Within HISS, MoZrPtSe6 (P3m1, trigonal) is found to have a theoretical band gap of 0.00 eV.